Calculated properties

MACE-MPA-0 (machine-learned potential) run on Ni6ZnGe (space group P4/mmm) finished: V/N = 11.4 Å3/atom